Computed values

CaLaPd4Ga2 (11-20) surface [P-6m2], 6.5 Å film
functional: WC
remark: doubtful: it includes the strain energy of another functional's geometry
γ_surf: 1.25 J m-2

antiperovskite Rb3AuO [Pm-3m], N substituting for O, 1 in 7
functional: r2SCAN+D3(BJ)-ATM
calculated maximum gap around the Fermi energy: 0.296 eV
calculated energy gap between occupied and unoccupied states: 0.000 eV

AuBiOS [Cmme]
functional: v2-sregTM
density of electronic states g(E) within roughly 0.4 eV on either side of the Fermi level: 0.051 states/eV per atom

Pt3Ge2 [Cmcm], scandium atom occupying a germanium lattice site (7-fold site), 1 in 12
functional: DFT-PBEsol
substitutional energy: -0.93 eV

Cs5AuBr4 (100) surface [I4/mmm], 10.2 Å film
functional: DFT-PBEsol
γ_surf: 0.18 J m-2

Hf4S7Se, neutral S vacancy (site 2 of 7) in a sheet, 36-atom cell
functional: HSE12
ionization potential: 4.87 eV

MnFeGa12 [Amm2], aluminum atom occupying a gallium lattice site (next to 1 Fe and 10 Ga), 1 in 24
functional: r2SCAN+SOC
remark: doubtful: it includes the strain energy of another functional's geometry
substitutional energy: -0.34 eV

MnAu4Al2 [I4/mmm]
functional: PBEsol+DMFT
largest lasting magnetic moment of any d shell in the paramagnetic regime: 3.478 Bohr magnetons
instantaneous d-shell moment (maximum over sites): 3.628 Bohr magnetons

In3GaAl2As2P4 [Cm]
functional: PET-OMAD-S (machine-learned potential)
polycrystalline longitudinal elastic wave velocity vl: 5.062 km s⁻¹
transverse elastic wave velocity in the polycrystal: 2.745 km s⁻¹
Debye temperature from elastic constants: 318.0 K

Ta2CS2, sheet
functional: DFT (r2SCAN)
a-axis length: 3.286 Å
thickness d from the bottommost to the topmost atom: 5.567 Å

Ag8P [I4/mmm]
functional: PET-OMat-S (machine-learned potential)
ΔHf: 0.08 eV atom⁻¹

Zr2N2O [I4/mmm], (100) surface, 6.0 Å film
functional: DFT (LDA)
calculated E_gap: 2.20 eV

LuCuZnAs2 [P3m1], (11-20) surface, 8.1 Å film
functional: DFT-PBEsol
γ_surf: 0.92 J m-2

SrB2C2 (100) surface [P4/mbm], 10.8 Å film
functional: DFT (r2SCAN)
average nearest-neighbor distance: 1.742 Å
height difference between the highest and lowest nuclei in the film: 9.735 Å
shortest interatomic contact: 1.426 Å

Sc4Ir2Si [R-3m]
functional: DFT (r2SCAN)
density of electronic states g(E) within roughly 0.2 eV on either side of the Fermi level: 0.460 states/eV per atom

Sr3NiAg [C2/m]
functional: DFT-PBEsol
remark: without LO-TO splitting
highest Γ-point phonon frequency: 275 cm^-1